Simulation summary

formula & theory & remark & result \\
\hline
rhombohedral CdCN$_{2}$(01$\bar{1}$2)/tetragonal ZnGa$_{2}$S$_{4}$(100) stack & r2SCAN+rVV10 & - & work of separation 0.230 J/m²; shortest distance across 2.90 Å; interface dipole 0.404 eV \\
Tl(0001) in contact with Bi$_{2}$O$_{3}$($\bar{1}$01) & r2SCAN+rVV10 & this method failed a lab check: a work of adhesion's change between two substrates & work of separation 0.430 J/m²; work of adhesion (at most twice the metal's surface energy) 0.434 J/m²; contact angle 94.3 degrees \\
cubic SiGe(110)/cubic K$_{2}$SiF$_{6}$(110) stack & r2SCAN+rVV10 & - & work of separation 0.242 J/m²; shortest distance across 1.94 Å; interface dipole 1.68 eV \\
monoclinic Zn$_{2}$V$_{2}$O$_{7}$(110)/hexagonal AlN(10$\bar{1}$0) stack & r2SCAN+rVV10 & - & work of separation 1.89 J/m²; shortest distance across 1.83 Å; interface dipole -0.261 eV \\
orthorhombic Ni$_{3}$B(010)/cubic AlP(110) stack & r2SCAN+rVV10 & this method failed a lab check: work of separation & work of separation 3.65 J/m² \\
P63/mmc Sc2O2S(0001) on F-43m InP(100) & r2SCAN+rVV10 & - & work of separation 0.441 J/m²; shortest distance across 2.30 Å; interface dipole -0.563 eV \\
TiSi$_{2}$(001) (Cmcm)/rutile-type IrO$_{2}$(101) stack & r2SCAN+rVV10 & - & work of separation 4.06 J/m²; shortest distance across 1.69 Å; contact potential -0.771 eV \\
P4/nmm SrHBr(001) on Fm-3m SrS(100) & r2SCAN+rVV10 & - & work of separation 0.523 J/m²; shortest distance across 3.06 Å; interface dipole 0.740 eV \\
rhombohedral Ca$_{2}$Pt$_{3}$O$_{8}$(0001)/SiC(111)A (F$\bar{4}$3m) stack, lattice match 2 & r2SCAN+rVV10 & - & work of separation 3.80 J/m²; shortest distance across 1.65 Å; interface dipole -1.96 eV \\
rhombohedral CaPtF$_{6}$(01$\bar{1}$2)/cubic CdTe(110) stack & r2SCAN+rVV10 & - & work of separation 0.229 J/m²; shortest distance across 2.44 Å; interface dipole 0.173 eV \\
Pnnm InS(100) on P21/m HfSe3(101), fit 2 & r2SCAN+rVV10 & - & work of separation 0.257 J/m²; shortest distance across 2.65 Å; interface dipole -0.230 eV \\
rhombohedral RbNdSe$_{2}$(10$\bar{1}$4)/hexagonal BaAgSb(11$\bar{2}$0) stack & r2SCAN+rVV10 & - & work of separation 0.596 J/m²; shortest distance across 2.77 Å; interface dipole -0.607 eV \\
I4/mmm Na2HgO2(110) on F-43m CdTe(110) & r2SCAN+rVV10 & - & work of separation 0.479 J/m²; shortest distance across 2.29 Å; interface dipole -0.988 eV \\
rhombohedral NaHoS$_{2}$(0001)/tetragonal CuInS$_{2}$(101) stack & r2SCAN+rVV10 & - & work of separation 0.270 J/m²; shortest distance across 2.79 Å; interface dipole -1.33 eV \\
P-Ti$_{3}$AlC(100)/orthorhombic SrCaSi(001) stack & r2SCAN+rVV10 & this method failed a lab check: work of separation & work of separation 1.73 J/m² \\
FeSi-type PdGa(100)/fcc Cu(110) stack, lattice match 4 & r2SCAN+rVV10 & - & work of separation 2.78 J/m²; shortest distance across 2.30 Å; contact potential -0.00608 eV \\